First-principles data

Fe2Pt2Ni3 (I4/mmm), (001) surface, 12.4 Å film; PBEsol; density of states within about 0.2 eV of the Fermi level 1.250 states/eV per atom; spin polarisation near the Fermi level -66.45 %; largest spin moment on one atom 2.998 μB